Simulation summary

[transition-state theory on rev-vdW-DF2//r2SCAN+rVV10] TiN(111) surface with a full O monolayer at bulk-continuation N sites, one in three O present as O-H, reaction Mo(PhEt)2 → Mo(PhEt)* + PhEt (Mo(PhEt)2 = bis(ethylbenzene)molybdenum), cell footprint 1.62 nm², gas pressure set to 10 Pa (remark: this method missed its lab check on sticking probabilities; from a constrained structure, not a true saddle; its electronic state is in doubt; with estimated vibrations): log10 of the rate constant of the reaction from the adsorbed state in s⁻¹ (250 °C) = -14.7
[rev-vdW-DF2//r2SCAN+rVV10] bare amorphous HfO₂ surface, reaction C4H9S* → C4H8 + S* + H* at a full inhibitor layer of butanethiol (bound by BuSH → C4H9S* + H*; 0.8 per nm²), supercell area of 1.19 nm² (remark: r2SCAN+rVV10 missed its lab check on layers' densities and losses; one patch of a glass that a learned potential made): activation barrier = 2.31 eV, reaction energy (to the adsorbed products) = 0.76 eV, reaction energy (to the separated products) = 1.25 eV, desorption energy of the gaseous product = 0.49 eV
[transition-state theory on r2SCAN+rVV10] bare W(110), Mo(C6H6)2 adsorbed on a full inhibitor layer of butanethiol (bound by BuSH → C4H9S* + ½ H2; 6.1 per nm²), less one molecule per cell,, 1.48 nm² cell, gas at 10 Pa (remark: not checked against measurements; a structure isn't fully relaxed; the reference layer relaxed to a lower form; with estimated vibrations): log10 of the equilibrium fractional coverage by the intact molecule, ignoring reactions (250 °C) = -8.3
[rev-vdW-DF2//r2SCAN+rVV10] amorphous SiO₂ with 4.1 OH per 100 Å² of surface, reaction O-H* + Ir(MeCp)(chd) → O-Ir(chd)* + MeCpH (Ir(MeCp)(chd) = (1,3-cyclohexadiene)(methylcyclopentadienyl)iridium), supercell area of 1.45 nm² (remark: r2SCAN+rVV10 missed its lab check on barriers; a lower path may exist; one patch of a glass that a learned potential made; the slab has a lower form): activation barrier (from the adsorbed state) = 1.78 eV, transition-state energy (relative to the separated reactants) = 0.77 eV